crystal & space group & case & method & remark & result \\
\hline
La2Ag3Zn4In & P-4m2 & neutral La-on-Ag antisite (4-fold site), 30-atom cell & BEEF-vdW & - & density of states within about 0.4 eV of the Fermi level 0.700 states/eV per atom \\
La2MgSiO6 & #87 & - & rMS-RPBEl & - & electron effective mass 0.61 m_e \\
AlIn2P3 & #6 & neutral native P interstitial, 24-atom supercell, referenced to the pure elements & DFT-HSE06 & doubtful: it includes the strain energy of another functional's geometry & formation energy 3.14 eV \\
Cu3Ag4(100) & #107 & film thickness 7.1 Å & DFT-r2SCAN & - & work function 4.24 eV \\
BaGeP2(110) & #122 & film thickness 20.3 Å & HISS & - & electron affinity 2.68 eV \\
NiMg5O6 & #12 & neutral O vacancy (site 2 of 2), supercell of 36 atoms & DFT-PBEsol & doubtful: the moment doesn't fit the electron count, so bands are partly filled on this k-mesh & net spin moment of the cell 5.84 μB; largest spin moment on one atom 1.505 μB \\
Ni2ZrSi2 & #139 & Ga at the Si position, dopant: Ga, 5.56% & DFT-r2SCAN & - & lattice constant a 3.757 Å; lattice constant c 9.656 Å; mean distance from the doped site to its 5 nearest neighbours 2.336 Å; change in volume per atom 0.497 % \\
Ni8CoFe3 & #65 & neutral Fe on the Ni site (site 1 of 3), supercell of 24 atoms & DFT-PBEsol & - & net spin moment of the cell 31.59 μB; largest spin moment on one atom 2.789 μB; density of states within about 0.4 eV of the Fermi level 0.844 states/eV per atom; spin polarisation near the Fermi level -52.52 % \\
SnGa4Zn3Ca2 & #21 & - & DFT-r2SCAN & - & density of states within about 0.4 eV of the Fermi level 0.224 states/eV per atom \\
MoCrAs2(010) & #26 & film thickness 6.2 Å & DFT-PBEsol & - & work function 3.48 eV \\
Sr3Pd7Si2 & C2/m & Ga substituting for Si, 1 in 6 & DFT-HSE06 & - & density of states within about 0.4 eV of the Fermi level 0.320 states/eV per atom \\
Cd3MgSTe3 & #160 & - & DFT-PBEsol & - & elastic constant C13 29.84 GPa; elastic constant C33 70.63 GPa; elastic constant C44 11.23 GPa; Poisson's ratio (Hill average) 0.356; longitudinal speed of sound in a polycrystal 3.445 km/s; transverse speed of sound in a polycrystal 1.627 km/s \\